DFT results

With r2SCAN+rVV10//rev-vdW-DF2, we obtain for adsorbed CH2CHCH2 on Al-terminated θ-CuAl2(001) (remark: the same calculation in rev-vdW-DF2 missed its lab check) a formation energy relative to CH4(g) and H2(g) of 2.30 eV.
Calculations on CH3C(CH)N adsorbed on the Co (0001) facet with r2SCAN+rVV10//rev-vdW-DF2 (remark: the same calculation in rev-vdW-DF2 missed its lab check) yield a reaction energy to form it from the gases CH4, NH3 and H2 of 3.21 eV.
With r2SCAN+rVV10//rev-vdW-DF2, we obtain for CH2CH on β-Mo2N(001) with both Mo and N atoms in the terminating layer (remark: the same calculation in rev-vdW-DF2 missed its lab check) a formation energy relative to CH4(g) and H2(g) of 1.47 eV.
Calculations on SiH2F adsorbed on the Mo (321) facet with optB88-vdW//rev-vdW-DF2 (remark: the same calculation in rev-vdW-DF2 missed its lab check) yield a reaction energy to form it from the gases HF, SiH4 and H2 of -3.57 eV.
Calculations on CHF2 adsorbed on the Rh (111) facet with r2SCAN+rVV10//rev-vdW-DF2 (remark: the same calculation in rev-vdW-DF2 missed its lab check; the slab's lower magnetic state isn't used) yield a reaction energy to form it from the gases HF, CH4 and H2 of 1.72 eV.
With RPBE//rev-vdW-DF2, we obtain for CCHCHCH(C)O adsorbed on the Ir (211) facet (remark: the same calculation in rev-vdW-DF2 missed its lab check) a reaction energy to form it from the gases CH4, H2O and H2 of 7.13 eV.
With RPBE//rev-vdW-DF2, we obtain for star-C4 adsorbed on Si-terminated IrSi(011) (axes b < a < c) (star-C4: three bare carbon atoms around a fourth) (remark: the same calculation in rev-vdW-DF2 missed its lab check) a formation energy relative to CH4(g) and H2(g) of 10.04 eV.
Calculations on the C(CH2CH3)(Si)CHCHCHCH ring adsorbed on Ni/Si-terminated NiSi(111) with optB88-vdW//rev-vdW-DF2 (remark: the same calculation in rev-vdW-DF2 missed its lab check) yield a reaction energy to form it from the gases CH4, SiH4 and H2 of 5.38 eV.
With RPBE//rev-vdW-DF2, we obtain for SiN(C(CH3)(NCH3))(CH3) adsorbed on Sc/Si-terminated ScSi(010) (axes c < a < b) (remark: the same calculation in rev-vdW-DF2 missed its lab check; the program warned about an electronic state) a reaction energy of formation from gaseous CH4, NH3, SiH4 and H2 of 4.60 eV.
Calculations on TiBr adspecies on the Al termination of Al3Ti(110) with RPBE//rev-vdW-DF2 (remark: the same calculation in rev-vdW-DF2 missed its lab check; the program warned about an electronic state) yield a ΔE_f (vs. Ti(s), HBr(g), H2(g)) of -1.57 eV.
Calculations on N on O's site in amorphous In-Zn oxide (In:Zn = 5:1) (mean over 6 sites with 4 In around the defect's anion, Fermi level at the conduction band minimum, against ½N2 and ½O2) with HSE06 (remark: a learned potential made the glass; not checked against measurements, and a related check on crystals missed) yield an energy of formation for charge state -1 of 4.51 eV.
Calculations on Ni(CO)2 on the Al/Ni-terminated (110) surface of NiAl at an initial Al(CH3) coverage of 5.3 nm⁻² (periodic surface cell of 0.94 square nanometres) with rev-vdW-DF2 (remark: this method missed its lab check on clean surfaces) yield a formation energy relative to Ni(s), CH4(g), H2O(g) and H2(g) of 2.53 eV and an E_ads − E_ads(clean surface), positive if weaker of -0.53 eV.
Calculations on adsorbed Hf(HBr)NBr on Hf/N-terminated HfN(100) with rev-vdW-DF2 (remark: this method missed its lab check; the program warned about an electronic state) yield a formation energy relative to Hf(s), HBr(g), NH3(g) and H2(g) of -3.02 eV.
With r2SCAN+rVV10//rev-vdW-DF2, we obtain for adsorbed CH3CHCH on Al/Co-terminated CoAl(110) (remark: the same calculation in rev-vdW-DF2 missed its lab check; the slab's lower magnetic state isn't used) a formation energy relative to CH4(g) and H2(g) of 2.10 eV.
Calculations on the F-for-O substitution in amorphous In-Zn oxide with 2 In to every 1 Zn (site-averaged, Fermi level at the conduction band minimum (n-type limit), ½F2 and ½O2 references) with HSE06 (relaxed in HSE06) (remark: a learned potential made the glass; not checked against measurements; only 8 of 16 sites gave a value; the sites that gave a value needn't be typical; some sites trap no further electrons; some of its traps are shallow in r2SCAN, and may ionise in a larger cell) yield an energy of formation for charge state -1 of 0.62 eV.
Calculations on interstitial F in amorphous In-Ga oxide (In:Ga = 1:1) (at a site where it rests at charge -1 as a fluoride ion, with F bonded to Ga at 1.94 Å, Ga at 1.97 Å, Fermi level at the conduction band minimum, against ½F2) with DD-PBE0 (remark: a learned potential made the glass; not checked against measurements; one site in one model) yield an energy of formation for charge state -1 of -3.31 eV.
Calculations on SiCl2F adsorbed on the TiSi2 (131) facet terminated by silicon and titanium (C54 structure, a axis shortest, c axis longest) with RPBE//rev-vdW-DF2 (remark: the same calculation in rev-vdW-DF2 missed its lab check; some starts fell apart, so it may be short-lived) yield a reaction energy of formation from gaseous HF, SiH4, HCl and H2 of -3.53 eV.
Calculations on Al(CH3)2 adsorbed on Al-terminated γ-TiAl(110) with r2SCAN+rVV10//rev-vdW-DF2 (remark: the same calculation in rev-vdW-DF2 missed its lab check; some starts fell apart, so it may be short-lived; the slab's lower magnetic state isn't used) yield a ΔE_f (vs. Al(s), CH4(g), H2(g)) of 0.59 eV.
With optB88-vdW//rev-vdW-DF2, we obtain for CH2N adsorbed on Al-terminated RuAl(100) (remark: the same calculation in rev-vdW-DF2 missed its lab check) a reaction energy to form it from the gases CH4, NH3 and H2 of 0.99 eV.
With optB88-vdW//rev-vdW-DF2, we obtain for Zr(CH3NCH2) adsorbed on Si-terminated ZrSi2(021) (axes c < a < b) (remark: the same calculation in rev-vdW-DF2 missed its lab check) a formation energy relative to Zr(s), CH4(g), NH3(g) and H2(g) of 0.73 eV.
With r²SCAN, we obtain for the F-for-O substitution in amorphous In-Zn oxide with 1 In to every 2 Zn (at an O site originally bonded to Zn at 2.02 Å, In at 2.09 Å, In at 2.13 Å, Zn at 2.22 Å, Fermi level at the conduction band minimum, against ½F2 and ½O2) (remark: a learned potential made the glass; not checked against measurements; one site in one model; may include the glass's own relaxation) an energy of formation for charge state +1 of -0.92 eV.
Calculations on interstitial O in amorphous In-Ga-Zn oxide (In:Ga:Zn = 3:1:2) (at a site where it rests at charge 0 as a peroxide ion, with O bonded to In at 2.15 Å, In at 2.17 Å, and O bonded to Zn at 2.00 Å, In at 2.26 Å, Fermi level at the conduction band minimum, against ½O2) with r²SCAN (remark: a learned potential made the glass; not checked against measurements, and a related check on crystals missed; a single hole may be bound too weakly; one site in one model) yield an energy of formation for charge state -1 of 0.32 eV.
Calculations on PF adsorbed on Ru/Si-terminated CsCl-type RuSi(110) with rev-vdW-DF2 (remark: this method missed its lab check) yield a reaction energy to form it from the gases HF, PH3 and H2 of -1.17 eV.
Calculations on PO adsorbed on Si-terminated NbSi2(10-12) with RPBE//rev-vdW-DF2 (remark: the same calculation in rev-vdW-DF2 missed its lab check; some starts fell apart, so it may be short-lived) yield a reaction energy to form it from the gases H2O, PH3 and H2 of -0.55 eV.